Ga2AlAs3 (space group P3m1, #156), Va_As (q = 0) (next to 1 Al and 3 Ga), 24-atom cell, from the pure elements by vdW-DF (remark: doubtful: it includes the strain energy of another functional's geometry) => defect formation energy 2.56 eV
PtSSe (space group C2/m, #12), nanosheet, 2 layers by optB86b-vdW => calculated Eg 0.55 eV
WC-type NbN (space group P-6m2), (11-20) surface, 8.8 Å film by GGA-PBE (remark: doubtful: it includes the strain energy of another functional's geometry) => surface formation energy 3.04 J/m^2
Cd4S3Se (space group P3m1, #156), (11-20) face, 10.6 Å film by GGA-PBE => calculated smallest direct gap 1.552 eV
MgZnO2 (space group P3m1), neutral Mg vacancy (site 3 of 4), 48-atom cell, from the pure elements by DFT-LDA => defect formation energy 9.20 eV
ScGeBi3Te7 (space group P3m1, #156), Va_Bi (q = 0) (site 2 of 3), 36-atom cell by rev-vdW-DF2 (remark: doubtful: the moment doesn't fit the electron count, so bands are partly filled on this k-mesh) => calculated maximum bandgap in the neighbourhood of the Fermi energy 0.590 eV, calculated E_LUMO − E_HOMO 0.000 eV
Al3As2Sb (space group I-4m2), (100) surface, 6.3 Å film by rSCAN (remark: doubtful: it includes the strain energy of another functional's geometry) => surface formation energy 0.79 J/m^2
α-GeTe, (11-20) face, 12.7 Å film by DFT-LDA => calculated smallest direct gap 0.609 eV
TiNbGeSi3 (space group C2) by SevenNet-l3i5 (machine-learned potential) => polycrystalline shear modulus in the Voigt-Reuss-Hill approximation 74.10 GPa, VRH Young's modulus 189.8 GPa, νH 0.281, aggregate compressional wave velocity VP 6.628 km/s, polycrystalline shear wave velocity 3.659 km/s, Debye temperature ΘD from the average sound velocity 493.5 K
Te11Se (space group P1, #1) by PBE+D4 => calculated maximum bandgap in the neighbourhood of the Fermi energy 0.426 eV, calculated E_LUMO − E_HOMO 0.426 eV
HfZrS4 (space group P2/m, #10) by r2SCAN+D3(BJ) => lattice constant a 5.850 Å, b 3.646 Å, c-axis length 6.311 Å
Ta3Ge2Si4 (space group C2, #5), (001) face, 6.7 Å film by r2SCAN+rVV10 (remark: doubtful: it includes the strain energy of another functional's geometry) => surface formation energy 2.40 J/m^2